Calculated properties

r2SCAN predicts that Eu₂SnO₄ in Pbam has a Eu spin moment magnitude (with SOC) of 6.59 Bohr magnetons and a total ms (with SOC) of 13.80 μB per formula unit.
r2SCAN gives CaAg₃Zn₈ in P3m1 a bare plasma frequency ωpl of 4.25 eV, a Fermi-surface rms average of vF of 6.94 ×10⁵ m/s, a ρλ of 20.4 ×10⁻¹⁶ Ω m², a lowest plasma frequency ωp of 4.08 eV, a max. plasma freq. of 4.55 eV and a resistivity–mean free path product along the best axis of 18.1 ×10⁻¹⁶ Ω m².
r2SCAN predicts that YCuSi₂ in P2₁/m has an average Bader volume per Y atom of 15.2 Å^3, an average Bader volume per Cu atom of 14.7 Å^3 and an average Bader volume per Si atom of 18.7 Å^3.
r2SCAN predicts that HoRhSi in Pnma has a modulus of rigidity of 68.2 GPa, a Young modulus of 175 GPa, a lateral contraction ratio ν of 0.29, a density ρ of 9.28 g/cm^3, a bulk modulus B of 137 GPa and a universal elastic anisotropy index of 0.63.
r2SCAN gives MnInHfS3 in Cmcm a total DOS at the Fermi energy calculated with SOC of 0.29 per eV per atom.
HSE06 gives CrP₂O₆ in C2/c a highest Cr on-site moment magnitude within atom-centered spheres of 3.07 Bohr magnetons.
r²SCAN shifted to the HSE06 gap predicts that K2CaMgF6 in P4/mmm has a direct absorption onset at α = 1 μm⁻¹ of 8.99 eV, a calculated absorption onset energy minus bandgap of 0.28 eV, a direct absorption onset at α = 10 μm⁻¹ of 9.87 eV, a linear absorption coefficient (direct transitions, 589 nm) of 0.00 per μm and a η_max of an ideal 0.5 μm thick solar cell (direct transitions only) of 0.0 %.
r2SCAN gives Ti₁₂PtIn₃ in P4/mmm a 3d-projected local density of states at the Fermi level per eV per titanium atom of 0.55, a 5d-projected local density of states at the Fermi level per eV per platinum atom of 0.23, a 5s-projected local density of states at the Fermi level per eV per indium atom of 0.012 and a 5p-projected local density of states at the Fermi level per eV per indium atom of 0.15.
r²SCAN+rVV10 gives In₄SnS₇ in Pc an average Bader volume per In atom of 18.7 Å^3, an average Bader volume per Sn atom of 31.5 Å^3 and an average Bader volume per S atom of 31.4 Å^3.
r2SCAN gives FeB-type YbCu a 5d-projected local density of states at the Fermi level per eV per ytterbium atom of 0.55, a 4f-projected local density of states at the Fermi level per eV per ytterbium atom of 0.75 and a 3d-projected local density of states at the Fermi level per eV per copper atom of 0.055.
r2SCAN predicts that Zn₅In in P4/mmm has a N(EF) of 0.28 per eV per atom.
r²SCAN+U predicts that Bi₂NiCrO₆ in P2₁/c has a 6s-projected local density of states at the Fermi level per eV per bismuth atom of 0.085, a 6p-projected local density of states at the Fermi level per eV per bismuth atom of 0.025, a 3d-projected local density of states at the Fermi level per eV per nickel atom of 0.049, a 3d-projected local density of states at the Fermi level per eV per chromium atom of 0.57 and a 2p-projected local density of states at the Fermi level per eV per oxygen atom of 0.19.
r2SCAN predicts that La₄CoNi in P2₁/m has a bare plasma frequency ωpl of 2.17 eV, a Fermi-surface rms average of vF of 2.51 ×10⁵ m/s, a ρλ of 28.4 ×10⁻¹⁶ Ω m², a lowest plasma frequency ωp of 1.36 eV, a max. plasma freq. of 2.95 eV and a resistivity–mean free path product along the best axis of 16.1 ×10⁻¹⁶ Ω m².
r2SCAN predicts that KNiU₂S₄ in Cmcm has a formation energy per atom of -1.60 eV atom⁻¹.
r²SCAN+rVV10 gives FeN₂F₂ in C2/m a bulk modulus B of 24 GPa.
r2SCAN predicts that WCrIr₆ in P6̄m2 has a total DOS at the Fermi energy calculated with SOC of 0.62 per eV per atom and a cohesive energy with SOC of 6.46 eV atom⁻¹.
r²SCAN+rVV10 gives Cs₃As (tricesium arsenide) in P6₃cm an occupation n_5p per Cs atom of 5.9, an occupied Cs 5p band center relative to the valence band maximum of -10.02 eV, an occupation n_4s per As atom of 1.8, an occupied As 4s band center relative to the valence band maximum of -8.32 eV, an occupation n_4p per As atom of 4.8 and an occupied As 4p band center relative to the valence band maximum of -0.38 eV.
HSE06 predicts that RbNaZnBr₄ in P2₁/m has a calculated Eg (direct) of 4.89 eV and a bandgap calculated with spin–orbit coupling (SOC) of 4.81 eV.
HSE06 predicts that Na₂CaThSe₄ in P2/m has a calculated Eg of 2.67 eV.
r²SCAN+U gives MnNpTiO6 in P-31c an energy above the hull (EAH) of 84 meV per atom, a density ρ of 6.54 g/cm^3 and a ΔHf (incl. SOC) of -2.940 eV atom⁻¹.
r2SCAN gives LaPtZn₃ in Cmcm an occupation n_3d per Zn atom of 10 and a Zn 3d-band center vs. EF (occupied states) of -7.42 eV.
r2SCAN gives Zr₂VPdN in P4/mmm a volume-normalised absorption cross-section of a small spherical particle in water over 400–700 nm of 15 μm²/μm³ and a volume-normalised absorption cross-section of a small spherical particle in water over 700–1350 nm of 5.3 μm²/μm³.
r²SCAN+rVV10 gives Ta₂NbTe₂Se₄ in P3m1 a relative change in magnetic moment per unit volumetric strain, (dM/M)/(dV/V) of 0.53 and a bulk modulus B of 30.9 GPa.
r²SCAN+rVV10 predicts that NaTlRuCl6 in C2 has a NN Ru–Cl separation of 2.31 Å, a NN Na–Cl separation of 2.71 Å and a NN Tl–Cl separation of 3.08 Å.